Calculated properties

Task: estimate the DFT (PBEsol) result for Zr₂SnPt (C2/m) (4/4 SL).
Answer: average distance from Sn to its 9 nearest neighbors 2.961 Å and average distance from Pt to its 9 nearest neighbors 2.850 Å